Computed values

Task: estimate the rev-vdW-DF2//r²SCAN+rVV10 result for the etch step (*N)SiF3 + HCl(g) + H2O(g) → *NH + H2O(g) + SiClF3(g) (HCl breaking the last Si-N back bond, with H2O as the proton's relay; once the site has reacted with 2 HF; the site also has a dative bond) on β-Si3N4(0001) with 6.0 × 10^14 cm⁻² NH2 and 6.0 × 10^14 cm⁻² NH (1.50 nm² cell) (remark: not checked against measurements; other bonds change too; the reference surface relaxed to a lower form).
Answer: ΔEr from isolated reactants to desorbed products -0.07 eV

Q: What does rev-vdW-DF2 give for the reaction cyclo[CH2CH2CH2CH2CH2]* → cyclo[CH2CH2CH2CH2CH]* + H* on Al/Cu-terminated θ-CuAl2(101) (remark: not checked against measurements)?
A: The reaction energy for separately adsorbed reactants and products is 0.21 eV.

Task: estimate the r²SCAN+rVV10//rev-vdW-DF2 result for the reaction SiCl2OCH(CH3)2* → CH3CH(CH3)O* + SiCl2* on Si/Ti-terminated C54-TiSi2(131) (axes a < b < c) (remark: not checked against measurements).
Answer: reaction energy for separately adsorbed reactants and products -0.74 eV

Q: What does HSE06-D3(BJ)//r²SCAN+rVV10 with a ωB97M-V cluster correction give for the reaction C3H7* → H* + C3H6(g) (β-hydride elimination; the group's β H atom goes to the Si atom that bore the alkyl) at the two atoms of one dimer (Si-C3H7 and Si-H) on Si(001) 2x1 (rest of the surface covered with H) (2.36 nm² cell) (remark: not checked against measurements)?
A: The E(separated products) − E(initial state) is 1.57 eV, the energy change to the adsorbed products, before desorption is 1.36 eV and the desorption energy of the gas-phase product is 0.22 eV.

Task: estimate the RPBE//rev-vdW-DF2 result for hydrogen loss from adsorbed CH2CHNH2 (CH2CHNH2* → CHCHNH2* + H*) on the Ni/Si-terminated NiSi(010) slab with bulk axes b < a < c (remark: not checked against measurements).
Answer: reaction energy for separately adsorbed reactants and products 0.63 eV

Q: What does r²SCAN+rVV10 give for the reaction Hf-O + H2 → Hf-H + H-O of one molecule with one Hf-O bond in glassy HfAl2O5 (at one 2.11 Å bond picked as typical, with the attacked Hf bonded to 7 O, and the leaving O to 2 Al and 1 Hf at angles of 100° and 101° to the bond) (remark: this method missed its lab check on reaction energies; a learned potential made the glass; other bonds change too; the search is unsure in glasses with a metal; the attacked bond doesn't fully break)?
A: The energy of reaction from the separated gas molecule and glass, negative when energetically favored is 2.23 eV.

Task: estimate the RPBE//rev-vdW-DF2 result for the reaction Mo(NH)(PF3)3* → Mo(NH)(PF3)2* + PF3* on Mo/N-terminated β-Mo2N(001) (remark: this method puts whole depositions too far uphill).
Answer: reaction energy for separately adsorbed reactants and products 0.10 eV

Q: What does RPBE//rev-vdW-DF2 give for the reaction Al(CH3CH(CH2)CH3)(acac)* → Al(acac)* + CH3CH(CH2)CH3* on Al/Ru-terminated RuAl(110) (acac: acetylacetonate) (remark: this method puts whole depositions too far uphill)?
A: The reaction energy for separately adsorbed reactants and products is -0.69 eV.

Q: What does r²SCAN+rVV10//rev-vdW-DF2 give for SiH3I* → SiH2I* + H* on Si-terminated HfSi(210) (b < c < a) (remark: not checked against measurements)?
A: The reaction energy for separately adsorbed reactants and products is 0.12 eV.

Q: What does ωB97M-V//r²SCAN+rVV10 give for the reaction Ga(C2H5)2* → GaC2H5* + H* + C2H4(g) (β-hydride elimination; the group's β H atom goes to a surface Al atom that is three or more bonds from its site) at two bonded surface atoms (Al-H and As-Ga(C2H5)2) on otherwise bare AlAs(110) (1.36 nm² cell) (remark: not checked against measurements)?
A: The ΔE to the non-interacting products (reaction energy) is 1.44 eV, the energy of reaction to the adsorbed products (desorption not included) is 0.79 eV and the desorption energy of the gaseous product is 0.65 eV.

Task: estimate the rev-vdW-DF2 result for the elementary step CH2C(O)CHCHCHC* + * → CH2C(O)CCHCHC* + H* on Pt(111) (remark: not checked against measurements).
Answer: reaction energy for separately adsorbed reactants and products 0.13 eV

Task: estimate the r²SCAN+rVV10//rev-vdW-DF2 result for the reaction Ti(Cp)* → Ti(cyclo[CCHCHCHCH])* + H* on Si/Ti-terminated Ti5Si3(0001) (remark: this method puts whole depositions too far uphill; run without spin, with rev-vdW-DF2's change with spin added; the program warned about an electronic state).
Answer: reaction energy for separately adsorbed reactants and products -0.78 eV

Q: What does rev-vdW-DF2 give for loss of one H atom from adsorbed CH2CCH2 to the surface, forming CH2CCH* and H*, on Al-terminated NiAl(100) (remark: not checked against measurements)?
A: The reaction energy for separately adsorbed reactants and products is -0.18 eV.

Q: What does RPBE//rev-vdW-DF2 give for the reaction SiClF3* → SiClF2* + F* on Mo/Si-terminated tetragonal MoSi2(110) (remark: not checked against measurements)?
A: The reaction energy for separately adsorbed reactants and products is -0.41 eV.

Q: What does ωB97M-V//r²SCAN+rVV10 give for the etch step (*C)2(*CH)CH + F(g) → (*C)2(*CH)C• + HF(g) (F• taking H) on diamond(100)-(2×1) surface whose dimer atoms each carry one H (1.01 nm² cell) (remark: not checked against measurements)?
A: The ΔEr from isolated reactants to desorbed products is -1.22 eV.

Task: estimate the r²SCAN on r²SCAN+rVV10 geometries result for the reaction Si-O + H2S → Si-SH + H-O of one molecule with one Si-O bond in organosilicate glass (SiCOH) with CH3/Si = 1 (Si22C22O33H66 model) (at one 1.65 Å bond picked for a low product, with the attacked Si bonded to 3 O and 1 C, and the leaving O to 2 Si at an angle of 128° to the bond) (remark: the same calculation in r2SCAN+rVV10 missed its lab check on reaction energies; the glass is a bond-switching model).
Answer: energy of reaction from the separated gas molecule and glass, negative when energetically favored 0.30 eV